Simulation summary

When the dilute B_Si defect in NbSiAs in P4/nmm, no. 129 is calculated with r2SCAN (remark: with a chemical potential of -0.35 eV for the replaced atom), the enthalpy of solution from the pure element is 0.62 eV.
We ran r2SCAN on the dilute Sr_Mo defect in MoN (molybdenum mononitride) in P63/mmc, no. 194 (remark: with a chemical potential of 0.0 eV for the replaced atom) and found that its enthalpy of solution from the pure element is 1.23 eV.
We ran r2SCAN on a dilute Pd solute in ZrMn6Ge6 in P6/mmm (remark: it replaces Mn; with a chemical potential of -0.31 eV for the replaced atom) and found that its enthalpy of solution from the pure element is 0.13 eV.
When phosphorus dissolved at low concentration in fcc aluminum is calculated with r2SCAN (remark: it replaces Al), the enthalpy of solution from the pure element is 0.61 eV, the ΔH_sol at saturation is 2.10 eV, the solute relaxation volume is -2.0 Å³ per solute atom and the maximum binding energy between the solute and a neighbouring vacancy is 0.19 eV.
When tin dissolved at low concentration in LaIrIn2 in Cmcm, no. 63 is calculated with r2SCAN (remark: it replaces In; with a chemical potential of -0.48 eV for the replaced atom), the enthalpy of solution from the pure element is -0.45 eV.
When the dilute B_C defect in Dy5Ge3C in P63/mcm, no. 193 is calculated with r2SCAN (remark: Another defect let the crystal relax to a form that is 6 meV per atom lower, so the crystal may be unstable, though in a metal so small a gain may come from the sampling of k-points; with a chemical potential of -0.37 eV for the replaced atom), the enthalpy of solution from the pure element is -0.23 eV.
We ran r2SCAN on chromium dissolved at low concentration in YB6 (yttrium hexaboride) in Pm-3m, no. 221 (remark: it replaces Y; with a chemical potential of -3.23 eV for the replaced atom) and found that its enthalpy of solution from the pure element is 0.56 eV.
We ran r2SCAN on a dilute Nb solute in Ni2HfSb in P63/mmc (remark: it replaces Hf; with a chemical potential of -1.78 eV for the replaced atom) and found that its enthalpy of solution from the pure element is -0.75 eV.
When titanium dissolved at low concentration in Nb3Si in I-4, no. 82 is calculated with r2SCAN (remark: it replaces Nb; with a chemical potential of 0.0 eV for the replaced atom), the enthalpy of solution from the pure element is -0.22 eV.
We ran r2SCAN on a dilute As solute in Sc4GeS2 in Cmcm (remark: it replaces Ge; with a chemical potential of -2.45 eV for the replaced atom) and found that its enthalpy of solution from the pure element is -3.49 eV.
We ran r2SCAN on yttrium dissolved at low concentration in tetragonal Nb5Ge3 (remark: it replaces Nb; with a chemical potential of -0.75 eV for the replaced atom) and found that its enthalpy of solution from the pure element is -0.29 eV.
We ran r2SCAN on germanium dissolved at low concentration in Ti3B4 in Immm, no. 71 (remark: it replaces B; with a chemical potential of -1.59 eV for the replaced atom) and found that its enthalpy of solution from the pure element is 0.56 eV.
When a dilute Au solute in ThCr2Si2-type BaRu2As2 in I4/mmm is calculated with r2SCAN (remark: it replaces Ru; with a chemical potential of -0.48 eV for the replaced atom), the enthalpy of solution from the pure element is 0.51 eV.
We ran r2SCAN on a dilute Bi solute in Ti2GeSi in P21/m (remark: it replaces Ge; with a chemical potential of 0.0 eV for the replaced atom) and found that its enthalpy of solution from the pure element is 2.53 eV.
We ran r2SCAN on phosphorus dissolved at low concentration in CoSn in P6/mmm, no. 191 (remark: it replaces Sn; with a chemical potential of 0.0 eV for the replaced atom) and found that its enthalpy of solution from the pure element is 0.12 eV.
When a dilute Al solute in SrMnBi2 in I4/mmm is calculated with r2SCAN+rVV10 (remark: it replaces Mn; with a chemical potential of -0.19 eV for the replaced atom), the enthalpy of solution from the pure element is 0.49 eV.